a free-standing (010) film of 6 cation layers cut from monoclinic (P21/c) Hf0.5Zr0.5O2 (Hf and Zr in alternate planes, with 1 × (O replaced by 2 Cl) on each face per 27 Å² cell) was studied in r2SCAN+rVV10 (remark: the same calculation in HSE06 missed its lab check; the k-mesh can miss a band edge), where its ionisation energy from the bulk band edge (face with the higher vacuum level) equals 8.56 eV and its ionization energy from the bulk VBM at the surface with the lower vacuum level equals 8.16 eV.

a free-standing (100) film of 6 cation layers cut from antipolar orthorhombic (Pbca) HfO2 (indexed on a 10.0 × 5.2 × 5.0 Å cell, with 1 H2O taken up on each face per 26 Å² cell) was studied in HSE06 on r2SCAN+rVV10 geometries (remark: this method missed its lab check; sensitive to the arrangement of H; the k-mesh can miss a band edge), where its ionisation energy from the bulk band edge (mean of both faces) equals 7.87 eV.

a freestanding (01-12)-oriented α-Al2O3 (corundum structure, R-3c) film 8 cation layers thick (indexing cell: 4.8 × 4.8 × 13.0 Å, in-plane lattice: relaxed, reference area: as cut, surfaces: bare) was studied in r2SCAN+rVV10 (remark: the same calculation in HSE06 missed its lab check; the k-mesh can miss a band edge), where its ionisation energy from the bulk band edge (mean of both faces) equals 7.28 eV.

the 6-cation-layer unsupported (001) slab of anatase TiO2 (space group I41/amd) (lateral cell dimensions optimized, as-cut areas used, no adsorbates) was studied in HSE06 on r2SCAN+rVV10 geometries (remark: this method missed its lab check; the k-mesh can miss a band edge), where its ionisation energy from the bulk band edge (mean of both faces) equals 8.18 eV.

an unsupported 6-cation-layer (001) slab cleaved from ferroelectric o-ZrO2 (Pca21) (c is the polar axis, 1 O per 27 Å² exchanged for Cl on each surface (2 Cl per O), faces assigned from the as-cleaved polarization) was studied in r2SCAN+rVV10 (remark: not checked against measurements; the film left that phase as it relaxed, and what it became depends on the search; the k-mesh can miss a band edge), where its ionisation energy of the positively polarised face equals 7.80 eV, its ionization potential of the negatively polarized surface equals 7.81 eV, its EA (positive polar face) equals 4.56 eV, its electron affinity χ of the negatively poled surface equals 4.56 eV and its calculated band gap (counting any surface states) equals 3.25 eV.

Within r2SCAN+rVV10, a freestanding rutile-type GeO2 (P42/mnm) nanosheet with (110) faces and a thickness of 4 cation layers (2×1 lateral supercell (A = 36 Å²), top and bottom surfaces each carrying 5 H2O) (remark: the same calculation in HSE06 missed its lab check; some molecules are loosely bound and turn easily; sensitive to the arrangement of H; the k-mesh can miss a band edge) is found to have an ionisation energy from the bulk band edge (mean of both faces) of 5.54 eV.

a freestanding (0001)-oriented α-Ga2O3 (corundum structure, R-3c) film 10 cation layers thick (bare slab, Miller indices for a 5.0 × 5.0 × 13.4 Å cell) was studied in r2SCAN+rVV10 (remark: not checked against measurements; the k-mesh can miss a band edge), where its ionisation potential averaged over the two faces equals 7.12 eV, its mean electron affinity of the two faces equals 3.63 eV and its calculated band gap (counting any surface states) equals 3.49 eV.

an unsupported (11-20) nanosheet of 10 cation layers taken from the wurtzite polymorph of GaN (P6_3mc) (surface loading of 1 H2O for every 29 Å² of each face) was studied in r2SCAN+rVV10 (remark: the same calculation in HSE06 missed its lab check; sensitive to the arrangement of H; the k-mesh can miss a band edge), where its ionisation energy from the bulk band edge (mean of both faces) equals 6.93 eV.

Within one-shot HSE06 on r2SCAN+rVV10 orbitals and geometries, a free-standing fluorite (Fm-3m) CeO2(110) slab with 5 cation layers (without adsorbed species) (remark: not checked against measurements; the k-mesh can miss a band edge) is found to have an ionisation potential averaged over the two faces of 5.60 eV.

Within r2SCAN+rVV10, a free-standing (100) film of 6 cation layers cut from polar orthorhombic (Pca21) ZrO2 (polar axis c, 1×2 cell, bare, doped with 2 Y for Zr and 1 O vacancy per 51 Å² cell, dopants in the second cation layer) (remark: not checked against measurements; the doped film is only metastable; the k-mesh can miss a band edge) is found to have an E_vac − E_VBM at the surface closest to the dopants of 7.18 eV, an ionisation energy of the far face of 7.58 eV, an electron affinity of the surface near the dopants of 3.42 eV, a χ (surface far from the dopants) of 3.81 eV and a calculated band gap (counting any surface states) of 3.77 eV.

a free-standing (100) film of 6 cation layers cut from body-centred tetragonal (P42/mnm) ZnO (bare slab, Miller indices for a 5.5 × 5.5 × 3.3 Å cell) was studied in r2SCAN+rVV10 (remark: not checked against measurements; the k-mesh can miss a band edge), where its ionisation potential averaged over the two faces equals 5.84 eV, its mean electron affinity of the two faces equals 4.63 eV and its calculated band gap (counting any surface states) equals 1.21 eV.

Within r2SCAN+rVV10, an unsupported (10-10) nanosheet of 3 cation layers taken from the wurtzite polymorph of AlN (P6_3mc) (without adsorbed species) (remark: not checked against measurements; it may have no barrier to the lower form; only metastable; the k-mesh can miss a band edge) is found to have an ionisation potential averaged over the two faces of 5.88 eV, a mean electron affinity of the two faces of 2.81 eV and a calculated band gap (counting any surface states) of 3.06 eV.

a free-standing (01-11) film of 6 cation layers cut from hexagonal (P-3m1) La2O3 (indexed on a 3.9 × 3.9 × 6.1 Å cell, in-plane lattice relaxed, with areas as cut, bare) was studied in r2SCAN+rVV10 (remark: the same calculation in HSE06 missed its lab check; the k-mesh can miss a band edge), where its ionisation energy from the bulk band edge (mean of both faces) equals 5.33 eV.